{"compound": "Mn4O3(SO4)", "space_group": "P1", "method": "r2SCAN+U", "theoretical density [g/cm^3]": 3.15, "energy relative to the most stable decomposition products [meV per atom]": 201}
{"compound": "thiospinel ZnCo2S4", "method": "r2SCAN", "theoretical density [g/cm^3]": 4.70, "E_coh [eV/atom]": 3.89}